DFT results

Task: estimate the PBEsol result for In5Al2N7 (C2).
Answer: volume 13.9 Å³/atom

Task: estimate the RPBE result for BiSn (Fm-3m) (+1% uniaxial strain along [110]).
Answer: energy relative to the unstrained cell 0.158 meV/atom and uniaxial stress, positive in tension 0.185 GPa

Q: What does HSE06@PBE give for an ultrathin sheet of In3Al2GaSe6 (using the In3Al2GaS6 cell parameters)?
A: The calculated smallest direct gap is 2.116 eV.

Task: estimate the PBE result for ZrNbSi2 (Pmmm).
Answer: density of states within about 0.2 eV of the Fermi level 0.568 states/eV per atom and mean Fermi velocity 5.171 10⁵ m/s

Task: estimate the PBEsol result for NaMgAs (P4/nmm) (-0.75% biaxial strain in the (001) plane).
Answer: calculated smallest direct gap 1.008 eV

Q: What does PBEsol give for ZnMnS2 (P3m1)?
A: The net magnetic moment is 1.25 μB/atom.

Task: estimate the PET-OMAD-S (machine-learned potential) result for SnGe (F-43m).
Answer: volume 28.5 Å³/atom

Task: estimate the PET-OMat-S (machine-learned potential) result for W2CoCu (P4/mmm).
Answer: volume 13.6 Å³/atom

Q: What does SevenNet-0 (machine-learned potential) give for MnFePtNi5 (Pmmm)?
A: The bulk modulus is 160 GPa.

Task: estimate the WC result for HfZrSe4 (P-4m2) (remark: doubtful: the gap is so narrow that the bands may be inverted).
Answer: mean electron effective mass 0.43 m_e

Task: estimate the r2SCAN result for Li3SbS4 (I-43m).
Answer: hole mass (harmonic mean over directions) 0.751 m_e

Task: estimate the LDA result for PbZnSeTe (Pmm2).
Answer: volume 28.0 Å³/atom

Q: What does MACE-MPA-0 (machine-learned potential) give for Mg3Zn2O5 (Immm)?
A: The shear modulus (Hill average) is 84.32 GPa and the Young's modulus (Hill average) is 215.0 GPa.

Task: estimate the PET-OMat-S (machine-learned potential) result for In3Ga (Cmmm) (-1.5% biaxial strain parallel to (100)).
Answer: energy relative to the unstrained cell 1.336 meV/atom and mean in-plane stress, positive in tension -0.541 GPa

Task: estimate the PBE result for WMo (Cmmm).
Answer: longitudinal speed of sound in a polycrystal 5.620 km/s, transverse speed of sound in a polycrystal 3.016 km/s and elastic Debye temperature 398.0 K

Task: estimate the r2SCAN result for La5Sn3 (P6_3/mcm).
Answer: density 6.290 g/cm³, mean distance to the nearest neighbour 3.305 Å, lattice constant a 9.515 Å, lattice constant c 7.074 Å and mean distance from the Sn site to its 11 nearest neighbours 3.589 Å

Task: estimate the GFN1-xTB (tight binding) result for B5AlN6 (R3) (uniaxially strained by -1% along [0001]).
Answer: volume 6.7 Å³/atom

Task: estimate the PBE result for MgTiAgTl (F-43m) (using the MgHfAgTl cell parameters).
Answer: mean distance to the nearest neighbour 3.010 Å and mean distance from the Ti site to its 8 nearest neighbours 3.010 Å

Task: estimate the optB88-vdW result for RuIrGeSi (P4mm) (+1% biaxial strain in the (001) plane).
Answer: density of states within about 0.2 eV of the Fermi level 0.609 states/eV per atom, mean Fermi velocity 4.039 10⁵ m/s, energy relative to the unstrained cell 3.103 meV/atom and mean in-plane stress, positive in tension 2.884 GPa

Q: What does r2SCAN give for Cu2ScAlO4 (C2/m) (uniaxially strained by -1% along [010]) (remark: doubtful)?
A: The hole mass (harmonic mean over directions) is 5.016 m_e.

Task: estimate the PBE result for tetragonal monostrontium ruthenate (I4/mcm) (uniaxially strained by +1% along [110]).
Answer: density of states within about 0.2 eV of the Fermi level 0.448 states/eV per atom, spin polarisation near the Fermi level -35.62 %, largest spin moment on one atom 1.309 μB, energy relative to the unstrained cell 0.832 meV/atom and uniaxial stress, positive in tension 2.255 GPa
In the lab, unstrained SrRuO3 (perovskite, Pnma) shows an ordered moment of 1.4 μB (for Ru, neutron diffraction).

Task: estimate the r2SCAN result for Pb4SSe3 (P4/mmm) (-4.5% uniaxial strain along [001], other dimensions held).
Answer: lowest optical phonon at the zone centre (negative if imaginary) -34.76 cm⁻¹

Task: estimate the r2SCAN+rVV10 result for BaTiO2S (P4/mmm).
Answer: calculated band gap 0.81 eV

Task: estimate the PBEsol result for an ultrathin sheet of SrSnF2I2 (remark: doubtful).
Answer: ionization energy 6.21 eV